r2SCAN gives PPt₅Sc in P4/mmm, no. 123 an electron-phonon resistivity at 300 K of 16 uOhm cm.
PBEsol predicts that CuPt₇ in Fm-3m, no. 225 has an electron-phonon resistivity at 300 K of 8 uOhm cm.
PBEsol predicts that Cu₂IrTi in Pmm2, no. 25 has an electron-phonon resistivity at 300 K of 26 uOhm cm.
PBEsol gives HfMoSi in Fmmm, no. 69 an electron-phonon resistivity at 300 K of 49 uOhm cm.